First-principles data

Sn2Rh3CoSc2 (space group Fmmm, No. 69) was studied in r2SCAN, where its maximum first-shell bond length around rhodium equals 3.035 Å.